Simulation summary

CuNbF6 (Fm-3m), (100) surface, ending in F over CuNbF4, from the bulk band edges by HSE06 hybrid DFT => electron affinity 4.30 eV
tetragonal rutile SnO2, fluorine dopant on an oxygen site paired with a tantalum dopant on a tin site (F_O–Ta_Sn) by r2SCAN meta-GGA => lowest energy found relative to the nearest pair (charge +2, 3.61 Å apart) -0.08 eV, lowest energy found relative to the nearest pair (charge +2, 3.81 Å apart) 0.01 eV, lowest energy found relative to the nearest pair (charge +2, 4.26 Å apart) -0.10 eV, lowest energy found relative to the nearest pair (charge +2, 4.67 Å apart) -0.03 eV, lowest energy found relative to the nearest pair (charge +2, 4.83 Å apart) -0.10 eV
SrBi6O4(PO4)4 (P-1), F on O's site, site 2i at 0.32 0.91 0.9 by r2SCAN with HSE06 band edges (remark: further charges may be stable) => transition level above valence band (+1/-1) 3.79 eV, transition level below conduction band (+1/-1) 1.15 eV
rhombohedral O12 Tm6 U1 (R-3, no. 148) by r2SCAN with HSE06 band edges (remark: only lower bounds) => p type limit above valence band 1.48 eV, n type limit below conduction band -0.11 eV
matlockite-type SrClF (P4/nmm), S on F's site by r2SCAN with HSE06 band edges => transition level above valence band (+3/+2) 0.61 eV, transition level below conduction band (+3/+2) 6.76 eV, transition level above valence band (+2/+1) 1.27 eV, transition level below conduction band (+2/+1) 6.10 eV, transition level above valence band (+1/0) 2.48 eV, transition level below conduction band (+1/0) 4.89 eV
Cd2ZnSe3 (Imm2), Se on Cd's site by HSE06 hybrid DFT => transition level above valence band (+2/+1) 0.08 eV, transition level below conduction band (+2/+1) 1.63 eV, transition level above valence band (+1/0) 0.43 eV, transition level below conduction band (+1/0) 1.28 eV
zinc-blende CdS, tantalum at an interstitial site (Ta_i) by r2SCAN with HSE06 band edges (remark: further charges may be stable) => zero phonon line (electron capture at charge +4) 1.12 eV, relaxation energy (electron capture at charge +4) 0.34 eV, mean phonon energy (electron capture at charge +4) 30 meV, classical barrier to nonradiative capture (electron capture at charge +4) 0.45 eV, emission peak if radiative (electron capture at charge +4) 0.78 eV, emission width at 300 K (electron capture at charge +4) 0.33 eV
InGa3N4 (P3m1), Ni on Ga's site, site 1b at 1/3 2/3 0.26 by r2SCAN with HSE06 band edges (remark: further charges may be stable) => emission width at 300 K (hole capture at charge -1) 0.35 eV
trigonal ordered ZnTe0.5Se0.5 (P3m1, no. 156), neodymium dopant on a zinc site (Nd_Zn), site 1a at 0 0 0, in the growth that favours it most by r2SCAN+rVV10 with HSE06 band edges => formation energy with Fermi level at valence band top (charge +1) 0.21 eV, formation energy with Fermi level at valence band top (charge 0) 1.69 eV, formation energy with Fermi level at valence band top (charge -1) 3.87 eV
olivine-type Ca2GeO4, lithium dopant on a calcium site (Li_Ca), site 4a at 0 0 0, in the growth that favours it most by r2SCAN with HSE06 band edges (remark: further charges may be stable) => formation energy with Fermi level at valence band top (charge +1) 1.93 eV, formation energy with Fermi level at valence band top (charge 0) 1.61 eV, formation energy with Fermi level at valence band top (charge -1) 3.39 eV
monoclinic As2 Ba1 O8 Zn2 (P2_1/c, no. 14), zinc-on-barium antisite (Zn_Ba) by r2SCAN with HSE06 band edges => zero phonon line (electron capture at charge +1) 3.90 eV, relaxation energy (electron capture at charge +1) 1.19 eV, mean phonon energy (electron capture at charge +1) 60 meV, lower bound on the Huang Rhys factor (electron capture at charge +1) 19.8, classical barrier to nonradiative capture (electron capture at charge +1) 1.54 eV, emission peak if radiative (electron capture at charge +1) 2.71 eV
orthorhombic Cd1 Cu2 Se4 Si1 (Pmn2_1, no. 31), vacancy on the selenium sublattice (V_Se), site 4b at 0.23 0.16 0.64 by DD-RSH-CAM (remark: further charges may be stable) => transition level above valence band (+2/0) 0.56 eV, transition level below conduction band (+2/0) 1.57 eV, transition level above valence band (0/-2) 2.00 eV, transition level below conduction band (0/-2) 0.13 eV
β-Ga2O3 (C2/m), Ca on Ga's site next to Li on Ga's site by PBE0 (remark: the host may rearrange around Ca_Ga–Li_Ga(+1)) => transition level above valence band (+1/0) 1.18 eV
monoclinic Na2 O7 P2 Pd1 (C2/c, no. 15), sodium-on-palladium antisite (Na_Pd) by r2SCAN with HSE06 band edges (remark: further charges may be stable) => zero phonon line (electron capture at charge 0) 2.21 eV, relaxation energy (electron capture at charge 0) 0.90 eV, mean phonon energy (electron capture at charge 0) 93 meV, lower bound on the Huang Rhys factor (electron capture at charge 0) 9.7, classical barrier to nonradiative capture (electron capture at charge 0) 0.48 eV, emission peak if radiative (electron capture at charge 0) 1.31 eV
8H-ZnS (P6_3mc, no. 186), lithium dopant on a zinc site (Li_Zn), site 2b at 1/3 2/3 0.12, in the growth that favours it most by r2SCAN with HSE06 band edges (remark: further charges may be stable) => formation energy with Fermi level in mid gap -0.16 eV
orthorhombic O3 Sb2 (Pccn, no. 56), (110)-oriented surface, Sb termination above O by r2SCAN meta-GGA => outer atoms move out from slab middle (Sb) -0.07 Å
tetragonal Ca1 Ge1 O3 (I4_1/a, no. 88), holmium dopant on a calcium site (Ho_Ca), site 8c at 0 0 0, in the growth that favours it most by r2SCAN with HSE06 band edges (remark: further charges may be stable) => formation energy with Fermi level at valence band top (charge +1) -3.36 eV
CaMoxFe1−xO3 (x = 0.25) (Pnma, no. 62), chemically disordered alloy by r2SCAN+U => volume 11.3 Å³/atom
double perovskite Sr2FeReO6 (I4/m, no. 87), (001)-oriented surface, a half-occupied layer of Sr2O2 termination above FeReO4 by r2SCAN meta-GGA => outer atoms move out from slab middle (O) -0.01 Å, outer atoms move out from slab middle (Sr) -0.40 Å
triclinic Cu1 F6 Ge1 (P-1, no. 2), (010)-oriented surface, F termination above 2 F, from the bulk band edges by HSE06 hybrid DFT => electron affinity 5.94 eV
diamond-cubic Ge (Fd-3m, no. 227), tungsten at an interstitial site (W_i) by r2SCAN with HSE06 band edges => transition level above valence band (+1/0) 0.36 eV, transition level below conduction band (+1/0) 0.40 eV
HfZr3O8 (I-42m), Nd on Zr's site, site 2b at 0 0 0.5, in the growth that favours it most by r2SCAN with HSE06 band edges => formation energy with Fermi level at valence band top (charge +1) 1.04 eV, formation energy with Fermi level at valence band top (charge -1) 2.99 eV
zinc-blende GaAs, sulfur dopant on an arsenic site paired with a tellurium dopant on an arsenic site (S_As–Te_As) by HSE06 hybrid DFT => binding energy (positive if they attract) (Fermi level at the valence band's top) -0.27 eV, binding energy (positive if they attract) (Fermi level at mid-gap) -0.27 eV
calcite-type ScBO3 (R-3c, no. 167), magnesium dopant on a scandium site (Mg_Sc) by r2SCAN with HSE06 band edges (remark: further charges may be stable) => zero phonon line (electron capture at charge 0) 4.99 eV, relaxation energy (electron capture at charge 0) 1.32 eV, mean phonon energy (electron capture at charge 0) 91 meV, lower bound on the Huang Rhys factor (electron capture at charge 0) 14.4, classical barrier to nonradiative capture (electron capture at charge 0) 2.57 eV, emission peak if radiative (electron capture at charge 0) 3.67 eV
monoclinic Al3 Au2 Sr1 (C2/m, no. 12), (11-3)-oriented surface, Au termination above Al by r2SCAN meta-GGA => tensile surface stress averaged over directions 1.1 N/m
LuBi(BO3)2 (R-3), N on O's site by DD-RSH-CAM => transition level above valence band (0/-1) 2.57 eV, transition level below conduction band (0/-1) 3.92 eV
rhombohedral Ca1 O6 Y2 Zr1 (R3, no. 146), fluorine dopant on an oxygen site (F_O), site 9b at 0.06 0.67 0.27 by r2SCAN with HSE06 band edges (remark: further charges may be stable) => emission width at 300 K (hole capture at charge 0) 0.68 eV
C11H10Cu2I2N2S (P-1), N vacancy, site 2i at 0.13 0.42 0.38, in equilibrium with the phases into which the crystal would decompose by r2SCAN+rVV10 with HSE06 band edges (remark: further charges may be stable) => formation energy with Fermi level at valence band top (charge -1) 2.79 eV
tetragonal Er2 Ge2 O7 (P4_12_12, no. 92), fluorine dopant on an oxygen site (F_O), site 8b at 0.03 0.08 0.87 by r2SCAN with HSE06 band edges (remark: 4f levels left out) => transition level above valence band (+1/-1) 4.10 eV, transition level below conduction band (+1/-1) 1.67 eV
ErPO4 (I41/amd), O vacancy by r2SCAN with HSE06 band edges (remark: further charges may be stable; 4f levels left out) => transition level above valence band (+2/0) 2.79 eV, transition level below conduction band (+2/0) 5.30 eV, transition level above valence band (0/-2) 6.84 eV, transition level below conduction band (0/-2) 1.25 eV
Nb3VSn2C2 (P3m1), (10-10) surface, ending in Sn (out of Nb2Sn) over NbV (out of NbVSn) and 2 C by r2SCAN meta-GGA => work function 3.75 eV
MnS6F2 (C2/m) by r2SCAN+rVV10 => magnetic moment 0.00 μB/atom